{"compound": "Cd2 O4 Zr1", "space_group": "P4₃22", "method": "DFT (r2SCAN)", "r2SCAN-BTE κ_l ∥ a at 300 K [W/mK]": 5.13, "b-axis κ_l at T = 300 K obtained by solving the BTE with the r²SCAN functional [W/mK]": 5.13, "c-axis κ_lat at 300 K from first-principles Boltzmann transport (r²SCAN) [W/mK]": 5.57, "MFP below which phonons contribute 50% of κ_lat at 300 K (r²SCAN, BTE) [nm]": 117.7, "direction-averaged phonon thermal conductivity of the isotopically pure crystal at 300 K from the Boltzmann transport equation with r2SCAN [W/mK]": 5.32, "r2SCAN BTE 4ph share of heat-carrying phonon scattering at T = 300 K [%]": 6.4}
{"compound": "Ga1 S6 Y3", "space_group": "Cmc2₁", "method": "DFT (r2SCAN)", "r2SCAN-BTE κ_l ∥ a at 300 K [W/mK]": 3.73, "b-axis κ_l at T = 300 K obtained by solving the BTE with the r²SCAN functional [W/mK]": 2.72, "c-axis κ_lat at 300 K from first-principles Boltzmann transport (r²SCAN) [W/mK]": 4.03, "MFP below which phonons contribute 50% of κ_lat at 300 K (r²SCAN, BTE) [nm]": 52.2, "direction-averaged phonon thermal conductivity of the isotopically pure crystal at 300 K from the Boltzmann transport equation with r2SCAN [W/mK]": 3.50, "r2SCAN BTE 4ph share of heat-carrying phonon scattering at T = 300 K [%]": 4.0}
{"compound": "LiPN2", "space_group": "I-42d", "method": "DFT (r2SCAN)", "r2SCAN-BTE κ_l ∥ a at 300 K [W/mK]": 42.30, "b-axis κ_l at T = 300 K obtained by solving the BTE with the r²SCAN functional [W/mK]": 42.30, "c-axis κ_lat at 300 K from first-principles Boltzmann transport (r²SCAN) [W/mK]": 46.84, "MFP below which phonons contribute 50% of κ_lat at 300 K (r²SCAN, BTE) [nm]": 66.0, "direction-averaged phonon thermal conductivity of the isotopically pure crystal at 300 K from the Boltzmann transport equation with r2SCAN [W/mK]": 45.86, "r2SCAN BTE 4ph share of heat-carrying phonon scattering at T = 300 K [%]": 3.9}
{"compound": "Nb1 O4 Ta1", "space_group": "C2/m", "method": "DFT (r2SCAN)", "r2SCAN-BTE κ_l ∥ a at 300 K [W/mK]": 9.90, "b-axis κ_l at T = 300 K obtained by solving the BTE with the r²SCAN functional [W/mK]": 14.74, "c-axis κ_lat at 300 K from first-principles Boltzmann transport (r²SCAN) [W/mK]": 9.51, "MFP below which phonons contribute 50% of κ_lat at 300 K (r²SCAN, BTE) [nm]": 59.2, "direction-averaged phonon thermal conductivity of the isotopically pure crystal at 300 K from the Boltzmann transport equation with r2SCAN [W/mK]": 11.26, "r2SCAN BTE 4ph share of heat-carrying phonon scattering at T = 300 K [%]": 4.8}
{"compound": "calcium ferrite-type SrIn₂O₄", "method": "DFT (r2SCAN)", "r2SCAN-BTE κ_l ∥ a at 300 K [W/mK]": 5.62, "b-axis κ_l at T = 300 K obtained by solving the BTE with the r²SCAN functional [W/mK]": 10.55, "c-axis κ_lat at 300 K from first-principles Boltzmann transport (r²SCAN) [W/mK]": 5.20, "MFP below which phonons contribute 50% of κ_lat at 300 K (r²SCAN, BTE) [nm]": 33.9, "direction-averaged phonon thermal conductivity of the isotopically pure crystal at 300 K from the Boltzmann transport equation with r2SCAN [W/mK]": 7.15, "r2SCAN BTE 4ph share of heat-carrying phonon scattering at T = 300 K [%]": 4.4}
{"compound": "Cu2 In2 S3 Te1", "space_group": "C2", "method": "DFT (r2SCAN)", "r2SCAN-BTE κ_l ∥ a at 300 K [W/mK]": 6.36, "b-axis κ_l at T = 300 K obtained by solving the BTE with the r²SCAN functional [W/mK]": 6.00, "c-axis κ_lat at 300 K from first-principles Boltzmann transport (r²SCAN) [W/mK]": 6.65, "MFP below which phonons contribute 50% of κ_lat at 300 K (r²SCAN, BTE) [nm]": 136.7, "direction-averaged phonon thermal conductivity of the isotopically pure crystal at 300 K from the Boltzmann transport equation with r2SCAN [W/mK]": 6.33, "r2SCAN BTE 4ph share of heat-carrying phonon scattering at T = 300 K [%]": 16.4}
{"compound": "SrLa2Te4", "space_group": "I-42d", "method": "DFT (r2SCAN)", "r2SCAN-BTE κ_l ∥ a at 300 K [W/mK]": 1.02, "b-axis κ_l at T = 300 K obtained by solving the BTE with the r²SCAN functional [W/mK]": 1.02, "c-axis κ_lat at 300 K from first-principles Boltzmann transport (r²SCAN) [W/mK]": 1.05, "MFP below which phonons contribute 50% of κ_lat at 300 K (r²SCAN, BTE) [nm]": 8.2, "direction-averaged phonon thermal conductivity of the isotopically pure crystal at 300 K from the Boltzmann transport equation with r2SCAN [W/mK]": 1.04, "four-phonon contribution to the total scattering rate of heat-carrying phonons at 300 K (r2SCAN) [%]": 9.54}
{"compound": "Sn5O6", "space_group": "P21/c", "method": "r²SCAN+rVV10", "r2SCAN-BTE κ_l ∥ a at 300 K [W/mK]": 1.50, "b-axis κ_l at T = 300 K obtained by solving the BTE with the r²SCAN functional [W/mK]": 4.84, "c-axis κ_lat at 300 K from first-principles Boltzmann transport (r²SCAN) [W/mK]": 6.38, "MFP below which phonons contribute 50% of κ_lat at 300 K (r²SCAN, BTE) [nm]": 43.9, "direction-averaged phonon thermal conductivity of the isotopically pure crystal at 300 K from the Boltzmann transport equation with r2SCAN [W/mK]": 4.30, "r2SCAN BTE 4ph share of heat-carrying phonon scattering at T = 300 K [%]": 8.8}
{"compound": "Nb3 O6 Ti1", "space_group": "R3̄", "method": "DFT (r2SCAN)", "r2SCAN-BTE κ_l ∥ a at 300 K [W/mK]": 10.96, "b-axis κ_l at T = 300 K obtained by solving the BTE with the r²SCAN functional [W/mK]": 10.96, "c-axis κ_lat at 300 K from first-principles Boltzmann transport (r²SCAN) [W/mK]": 13.00, "MFP below which phonons contribute 50% of κ_lat at 300 K (r²SCAN, BTE) [nm]": 103.5, "direction-averaged phonon thermal conductivity of the isotopically pure crystal at 300 K from the Boltzmann transport equation with r2SCAN [W/mK]": 11.66, "r2SCAN BTE 4ph share of heat-carrying phonon scattering at T = 300 K [%]": 2.7}
{"compound": "As7 Bi1 Ga8", "space_group": "F4̄3m", "method": "DFT (r2SCAN)", "r2SCAN-BTE κ_l ∥ a at 300 K [W/mK]": 18.44, "b-axis κ_l at T = 300 K obtained by solving the BTE with the r²SCAN functional [W/mK]": 18.44, "c-axis κ_lat at 300 K from first-principles Boltzmann transport (r²SCAN) [W/mK]": 18.44, "MFP below which phonons contribute 50% of κ_lat at 300 K (r²SCAN, BTE) [nm]": 112.7, "direction-averaged phonon thermal conductivity of the isotopically pure crystal at 300 K from the Boltzmann transport equation with r2SCAN [W/mK]": 18.68, "r2SCAN BTE 4ph share of heat-carrying phonon scattering at T = 300 K [%]": 9.3}
{"compound": "Bi1 Se2", "space_group": "C2/m", "method": "r²SCAN+rVV10", "r2SCAN-BTE κ_l ∥ a at 300 K [W/mK]": 1.08, "b-axis κ_l at T = 300 K obtained by solving the BTE with the r²SCAN functional [W/mK]": 1.97, "c-axis κ_lat at 300 K from first-principles Boltzmann transport (r²SCAN) [W/mK]": 0.74, "MFP below which phonons contribute 50% of κ_lat at 300 K (r²SCAN, BTE) [nm]": 15.8, "direction-averaged phonon thermal conductivity of the isotopically pure crystal at 300 K from the Boltzmann transport equation with r2SCAN [W/mK]": 1.18, "r2SCAN BTE 4ph share of heat-carrying phonon scattering at T = 300 K [%]": 12.4}
{"compound": "BaZnOTe", "space_group": "P63mc", "method": "DFT (r2SCAN)", "r2SCAN-BTE κ_l ∥ a at 300 K [W/mK]": 5.35, "b-axis κ_l at T = 300 K obtained by solving the BTE with the r²SCAN functional [W/mK]": 5.35, "c-axis κ_lat at 300 K from first-principles Boltzmann transport (r²SCAN) [W/mK]": 2.25, "MFP below which phonons contribute 50% of κ_lat at 300 K (r²SCAN, BTE) [nm]": 27.6, "direction-averaged phonon thermal conductivity of the isotopically pure crystal at 300 K from the Boltzmann transport equation with r2SCAN [W/mK]": 4.37, "r2SCAN BTE 4ph share of heat-carrying phonon scattering at T = 300 K [%]": 9.1}